DFT results

trigonal VMoN$_2$ [P-3m1], ordering with P-3m1 symmetry, 12% of pairs unlike / DFT-r2SCAN (remark: doubtful: it includes the strain energy of another functional's geometry) / ΔE relative to the P3m1 ordered structure (12% unlike pairs): 1.586 meV atom⁻¹
trigonal Mg$_3$Zn$_5$O$_8$ [P3m1], ordering with P3m1 symmetry, 38% of pairs unlike / PBE+D3(BJ) (remark: doubtful: it includes the strain energy of another functional's geometry) / ΔE relative to the P3m1 ordered structure (12% unlike pairs): -2.973 meV atom⁻¹